Simulation summary

- 9R-BaRuO3 [R-3m], Bi substituting for Ba (site 2 of 2), 1 in 6: DFT (r2SCAN) energy of substitution 5.0 eV
- monoclinic In4Al4As3Sb5 [Cm, monoclinic], Cu_i[0] center, 32-atom supercell: DFT (PBEsol) calculated HOMO-LUMO energy gap ΔE_HL 0.000 eV
- tetragonal Ta5TiFe2 [P-4m2, tetragonal]: MACE-MPA-0 (machine-learned potential) K_0 145 GPa
- monoclinic Y2Sc2AlN5 (100) surface [C2/m, monoclinic], 14.1 Å thick film: r²SCAN+SOC (remark: doubtful: the gap is so narrow that the bands may be crossed or inverted) calculated direct band gap 0.081 eV
- orthorhombic Mg5Rh6Sn [Cmmm, orthorhombic]: DFT (PBEsol) density of states within about 0.4 eV of the Fermi energy 0.517 states/eV per atom, polycrystalline shear modulus in the Voigt-Reuss-Hill approximation 75.23 GPa, Young's modulus (Voigt–Reuss–Hill average) 191.2 GPa, polycrystalline Poisson's ratio ν (Hill average) 0.271, polycrystalline longitudinal sound velocity 5.476 km/s, transverse wave speed c_T in a polycrystalline solid 3.071 km/s
- Ag3F8 [P21/c], Hg substituting for Ag (site 1 of 2), 8.33% Hg: DFT (r2SCAN) density of states within about 0.4 eV of the Fermi energy 0.223 states/eV per atom
- tetragonal NiBi2O6 (001) surface [P4_2/mnm, tetragonal], 19.5 Å thick film: DFT (PBEsol) surface formation energy 1.1 J m-2
- cubic CoCuAl [F-43m, cubic]: rMS-RPBEl density of states within about 0.4 eV of the Fermi energy 1.059 states/eV per atom
- cubic Mo3Ni [Pm-3n, cubic], Pb_Mo center, sublattice concentration 1/24: mBEEF (remark: doubtful: it includes the strain energy of another functional's geometry) energy of substitution 2.0 eV
- rhombohedral MoIr3O8 [R-3, rhombohedral]: revTPSS density of states within about 0.4 eV of the Fermi energy 0.369 states/eV per atom
- MgCoO3 [R-3], (0001) surface, 18.0 Å film: DFT (PBEsol) E_vac − E_F 6.7 eV
- hexagonal CoIn6Bi2 (10-10) surface [P-62m, hexagonal], 13.8 Å thick film: hybrid DFT (HSE06) E_vac − E_F 4.3 eV